Calculations on a neutral Nb-on-Hf antisite in HfZrNbS6 (P3m1) (36-atom cell) with GGA-PBEsol yield a N(E) within ~0.4 eV of EF of 0.354 states/eV per atom.

With GGA-PBE, we obtain for a (001) thin film of AuGa (approximately 13 Å thick, with Sn on the outermost Ga sites) an average nearest-neighbour interatomic distance of 2.666 angstrom, an out-of-plane distance between the outermost atoms of 12.44 angstrom and a nearest-neighbor distance between a substituted site and the rest of the film of 2.849 angstrom.

Calculations on Ni2Cu3(001) surface (C2/m) (slab thickness = 5.3 Å) with PW91 yield a total magnetic moment per atom of 0.15 μB/atom.

With HSE, we obtain for a sheet of Ga2SSe a calculated E_gap of 3.12 eV.